Simulation summary

formula & symmetry & case & method & remark & result & expt. \\
\hline
YAl$_2$N$_3$ & P-3m1 & Ti replacing Al (Ti$_{\mathrm{Al}}$), 1 out of 8 & WC & doubtful: it includes the strain energy of another functional's geometry & substitution energy -1.11 eV & - \\
W2MoSi6 & C222 & (001) surface, 19.8 Å film & PET-OMAD-S (machine-learned potential) & - & surface energy 1.90 J/m² & - \\
CuAlTi$_2$O$_6$ & R3 & neutral vacant Cu site (Va$_{\mathrm{Cu}}$), 40-atom supercell & PBEsol & - & mean outward shift of the defect site's first shell of neighbours 0.069 Å; largest shift of a host atom 0.082 Å & - \\
In$_2$GaP$_2$As(010) & Imm2 & film thickness 6.2 Å & PBE+D3(BJ) & - & calculated band gap 0.38 eV & - \\
rutile titanium dioxide(100) & - & film thickness 13.8 Å & LAK & - & electron affinity 5.35 eV & TiO2 (rutile, P42/mnm): electron affinity 3.9 eV (approximate) \\
ZrSnS$_4$ & P2/m & isolated sheet, 1 layer thick & optB86b-vdW & - & calculated smallest direct gap 0.870 eV & - \\
SnSSe & P21/m & - & HSE06@PBE & - & calculated smallest direct gap 1.534 eV & - \\
Ba2AlTaO6 & P4/mmm & neutral Ta vacancy, 40-atom cell & PBE & - & mean outward shift of the defect site's first shell of neighbours 0.231 Å; largest shift of a host atom 0.487 Å & - \\